First-principles data

| compound | case | method | remark | C_Q (e²qQ/h) of ¹⁷O [MHz] |
|---|---|---|---|---|
| low-density amorphous InGaZnO4 (5.53 g/cm³) | O atom (bonded to 1 In, 1 Ga and 1 Zn; to 1 In, 1 Ga and 2 Zn without the defect; 2.52 Å from the defect) at interstitial H (charge -1; as H on metal; nearest metals Zn at 1.7 Å, In at 1.9 Å, Zn at 3.0 Å, Ga at 3.3 Å and Ga at 3.5 Å) | HSE06 on r2SCAN geometries | such values missed their lab check; a learned potential made the glass; usually not the lowest form at this charge; the sign means little, as η is near 1 | -4.39 |